Simulation summary

[TASK] As on Si's site near the interface of SiO2 on Si0.75Ge0.25(001) strained to Si, 1.2 Å deep in the a-SiO2 layer measured from interface 1, bonded to 4 O (remark: one site in one model; one charge is only metastable; includes a wider rearrangement of the stack; the defect moves or rebonds away from this site; the same calculation in HSE06 missed its lab check): transition level above valence band of Si0.75Ge0.25 (0/-1) = -0.04 eV